First-principles data

With HSE06-D3(BJ) on r2SCAN+rVV10 geometries, we obtain for one Br atom on free-standing monolayer h-BN with a four-atom hole (one N and its three neighbours) whose 6 rim atoms are replaced by O (remark: r2SCAN+rVV10 missed the one such barrier measured; the atom probably desorbs more easily than it passes; partly strain, at r2SCAN+rVV10's lattice constant) a penetration barrier through the sheet from the landing site of 1.79 eV. With scalar-relativistic CCSD(T), we obtain for the Ca–As pair (neutral atoms, isolated) (lowest electronic state found, relative to the separated-atom limit) (remark: not checked against measurements) an interaction potential at an internuclear distance of 1.1 Å of 76.27 eV, an interaction potential at an internuclear distance of 1.2 Å of 50.30 eV, an interaction potential at an internuclear distance of 1.3 Å of 33.54 eV, an interaction potential at an internuclear distance of 1.4 Å of 22.71 eV, an interaction potential at an internuclear distance of 1.5 Å of 15.61 eV and an interaction potential at an internuclear distance of 1.6 Å of 10.83 eV. Calculations on a surface Co atom (bonded to 9 Co, and to C and O of the adsorbate; level with the adsorbate-free surface's top heavy atom; one of 3 alike) beside intact adsorbed Mo(CO)6 on bare Co(0001) (coverage 1.19 per nm²) with r2SCAN+rVV10 (remark: at best metastable, as a reacted form is lower) yield a minimum Co–Co bond length of 2.41 Å, a largest bond length d(Co–Co) of 2.53 Å, a bond length between surface Co and adsorbate C of 2.08 Å and a bond length between surface Co and adsorbate O of 2.09 Å. Calculations on an In atom (bonded to 5 O at 2.05 to 2.17 Å; 2.2 Å from the defect's centre; 1.1 Å into the amorphous In3GaZn2O8 from the interface) at an O vacancy (charge +2; 0.1 Å into the amorphous In3GaZn2O8 from the interface) in a stack of amorphous Al2O3 on amorphous In3GaZn2O8 with PBEsol ΔSCF on HSE06 geometries (remark: atoms' shifts narrowly missed their lab check; one small model of the interface; includes a wider rearrangement of the stack; atoms move off their sites) yield a ΔBE (In 3d, same atom, with defect minus without) of 0.05 eV, an initial-state component of the In 3d CLS vs. the same atom in the defect-free cell of 0.05 eV and a final-state component of the In 3d CLS vs. the same atom in the defect-free cell of 0.00 eV. Calculations on the 180° ferroelectric domain wall on (100) in tetragonal BaTiO3 (-2% in-plane biaxial strain, polar axis out of plane) with DFT-PBEsol (remark: the same calculation in r2SCAN+rVV10 missed its lab check) yield a 2ξ from tanh fit of the wall profile of 2.2 Å. With hybrid DFT (HSE06), we obtain for H at an interstitial site in m-hafnium oxide (lowest-energy structure taken separately for each charge) (remark: it may have changed its form; not checked against measurements) a strain-induced shift in formation energy under -2% in-plane biaxial strain on (001), q = -1, EF = E_VBM of 145 meV. Calculations on the gas-phase reaction B(NMe2) → B + NMe2 with r2SCAN-D4//PBE0-D3(BJ) (remark: not checked against measurements) yield a reaction enthalpy for bond cleavage at 298 K of 485.7 kJ/mol. With PBE0-D3(BJ)//ωB97X-D3(BJ), we obtain for the Ti(NH2)3⁻ + NH2 channel of dissociative attachment to Ti(NH2)4 in the gas phase (remark: not checked against measurements; a ground state's spin is unsure) a thermochemical reaction threshold ΔE(0 K) of 3.73 eV. Calculations on the gas-phase dissociation tBu-amd → CH3CNC(CH3)3 + NtBu (parent molecule: the neutral radical of the N,N'-di-tert-butylacetamidinato ligand) with B2GP-PLYP-D3(BJ)//ωB97X-D3(BJ) (remark: not checked against measurements) yield a bond dissociation energy (BDE) at 0 K of 2.96 eV. Calculations on F on O's site in amorphous InGaZnO4 of low density (4.75 g/cm³) (at an O site originally bonded to Ga at 1.82 Å, In at 2.15 Å, In at 2.16 Å, Fermi level at the conduction band minimum, against ½F2 and ½O2) with HISS (remark: a learned potential made the glass; not checked against measurements; one site in one model) yield an E^f (q = +1) of -0.21 eV. With r2SCAN+rVV10, we obtain for an inhibitor layer of ethanethiol (bound by EtSH → C2H5S* + ½ H2) on bare W(110) (1.48 nm² cell, 0.7 molecules per nm²) an A_vdW/A_surface, with A_vdW the area covered by the molecules' van der Waals spheres of 0.13, a maximum pinhole diameter of 10.1 Å and an average layer height above the surface, taken at the molecules' uppermost atoms of 5.0 Å. Calculations on the aqueous oxidation of the Si-B bond of Si(OH)3-BH3⁻ (a cluster model of boron-doped silicon) by peracetic acid (oxidation by a one-step mechanism, 1 mol dm⁻³ etchant, 3 explicit water molecules added) with ωB97M-V/C-PCM//B3LYP-D4 (remark: this method missed its lab check) yield an overall free-energy barrier ΔG‡ (25 °C, largest climb from the reactants or any earlier minimum) of 104.3 kJ/mol and a log₁₀(k_TST/s⁻¹) per bond (25 °C, [etchant] = 1 M) of -5.5. With PBE0-D3(BJ)//ωB97X-D3(BJ), we obtain for the gas-phase ligand exchange MoF6 + BCl3 → MoClF5 + BCl2F (remark: not checked against measurements) a ΔHTS (298 K, singlet, step 1 of 2, vs. separated reactants) of 68.6 kJ/mol. With DFT (r2SCAN), we obtain for a Zn atom (bonded to 4 O; 2.75 Å from the defect) at interstitial H (charge +1; as a hydroxyl; nearest metals Zn at 2.3 Å, Zn at 2.5 Å, In at 2.7 Å, Zn at 2.7 Å and In at 2.9 Å) in In-Zn-O in the amorphous phase (In:Zn at. ratio 1:1) (remark: such values missed their lab check; a learned potential made the glass; includes a lasting rearrangement of the glass) a C_Q (e²qQ/h) of ⁶⁷Zn of -21.8 MHz and a ηQ of 0.72. Calculations on the reaction star-C4* → CCC* + C* on Co/Si-terminated CoSi(100) (star-C4: three bare carbon atoms around a fourth) with r2SCAN+rVV10//rev-vdW-DF2 (remark: the same calculation in rev-vdW-DF2 missed its lab check; the slab's lower magnetic state isn't used) yield an activation energy (Ea) relative to the adsorbed reactant state of 1.49 eV. With hybrid DFT (HSE06), we obtain for the Σ43 (335)[1-10] symmetric tilt grain boundary in diamond-cubic C (remark: from thin grains and few k-points, so it can be tenths of an eV off) a calculated band gap of 5.16 eV, a highest occupied level minus bulk valence band maximum of -0.28 eV and a lowest unoccupied level relative to the bulk conduction band minimum of -0.48 eV. Calculations on the SiCl3F(a) → SiCl3(a) + F(a) step on the C49-TiSi2(021) slab terminated by Si (bulk cell with a < c < b) with r2SCAN+rVV10//rev-vdW-DF2 (remark: the same calculation in rev-vdW-DF2 missed its lab check; DFT didn't follow the whole path) yield an activation energy (Ea) relative to the adsorbed reactant state of 0.58 eV and a transition-state energy referenced to the vapor-phase reactant of 0.23 eV. With LC-ωPBE-D3(BJ)/SMD//B3LYP-D4 with no outer waters, we obtain for the aqueous conversion of [Ti(C4H5NO4)(OH)2(H2O)] (distorted octahedral, singlet, ligand bound by 1 amine N and 2 carboxyl O) to [Ti(C4H5NO4)(OH)2] (square pyramidal, singlet, ligand bound by 1 amine N and 2 carboxyl O) (balanced by liquid water; ligand, in any protonation state: iminodiacetate) (remark: not checked against measurements) a standard Gibbs energy difference (products − reactants) at 25 °C of 7.2 kJ/mol. With r2SCAN + a Boltzmann size-effect model, we obtain for Al6Re (Cmcm, no. 63) (monocrystalline with (110) top facet, current flow in the plane of that facet and normal to [1-10], zero surface specularity) (remark: not checked against measurements; its bulk resistivity comes from a calculation that missed its lab check) a resistivity of a 5 nm wide square wire at 295 K of 82.5 uOhm cm, a resistivity of a 10 nm wide square wire at 295 K of 62.2 uOhm cm and a resistivity of a 20 nm wide square wire at 295 K of 51.7 uOhm cm. With rev-vdW-DF2, we obtain for Rh(211) with adsorbed CH3C(O)CHCHCHCH a net adsorbate charge (Bader partitioning of the electron density) of -0.53 e, a ΔWF on adsorption, 1.07 nm² per adsorbate of -0.55 eV and a maximum harmonic vibrational wavenumber of the adsorbate of 3037 cm-1. With r2SCAN on r2SCAN+rVV10 geometries, we obtain for reacted N2H4 (turned into H5N2 (with H from the slab, with no bond to the surface)) on TiN(111) with a complete O monolayer at the would-be N positions and 1/3 ML of H bound to O (adsorbed at a surface density of 1.08 × 10¹⁴ per cm²) (remark: an idealized termination; other products may be lower) a work function Φ of the adsorbate/substrate system of 2.66 eV. Calculations on the gas-phase reaction SiH3(NiPr2) → SiH3 + NiPr2 with a collision-limit estimate on PBE0-D3(BJ) (remark: not checked against measurements) yield an upper-limit estimate of log10(k∞ / s⁻¹) at T = 200 °C of -19.4, an upper-limit estimate of log10(k∞ / s⁻¹) at T = 300 °C of -12.7 and an upper-limit estimate of log10(k∞ / s⁻¹) at T = 400 °C of -8.0. With HSE06 ΔSCF, we obtain for an O atom (bonded to 1 Si at 1.60 Å and 1 Al at 1.73 Å with an angle of 109°; 4.7 Å from the defect's centre; 0.5 Å into the amorphous Al2O3 from the interface) at an O vacancy (charge 0; 1.7 Å into the amorphous SiO2 from the interface) in a stack of a-Al2O3/a-SiO2 stack (remark: atoms' shifts narrowly missed their lab check; one small model of the interface) a ΔBE (O 1s, same atom, with defect minus without) of 0.04 eV. Calculations on sodium- and yttrium-codoped wurtzite ZnO, with 8.33% and 8.33% of cation sites occupied, respectively (no applied stress, one SQS realization with cell contents Zn40Na4Y4O48) with DFT-PBEsol (remark: the same calculation in HSE06 missed its lab check) yield a calculated E_gap (counting any defect levels) of 0.87 eV.